Q: What does RPBE give for interstitial-site O at the 86° asymmetric boundary joining (8 $\bar{9}$ 1 5) and (4 $\bar{3}$ $\bar{1}$ $\bar{1}$5) grain surfaces in Ru (hcp) (stability rank 2 (of 143 sites, from the most stable down) by ML interatomic potential, 0.97 solute atoms per nm² of area) (remark: not checked against measurements)?
A: The segregation energy, E$_{seg}$ = E(segregated) − E(most stable site in bulk Ru) is -1.97 eV.